r2SCAN predicts that the W_Cu-N_i pair in Cu [#225] (supercell of 108 sites, pair distance 4.10 Å, 1 shared host neighbour, N with 6 neighbouring Cu) has an excess relaxation volume of the pair over the two separated defects combined of 0.1 Å3, a largest displacement among the host lattice atoms of 0.17 Å, a net Bader charge of tungsten of 0.56 e, a minimum W-Cu distance of 2.53 Å, a distance of the tungsten atom from its nominal lattice position of 0.04 Å and a net Bader charge of nitrogen of -1.21 e.